Simulation summary

formula & space group & system & method & result \\
\hline
Ba3Sn2TiO9 & P4/mmm & +1.6% biaxial strain in the (100) plane, other dimensions held & DFT-r2SCAN & conduction-band effective mass 0.25 mₑ \\
GeS2 & I-42d & +3% uniaxial strain along [110], other dimensions held & HSE06@PBE & computed lowest direct bandgap 3.577 eV \\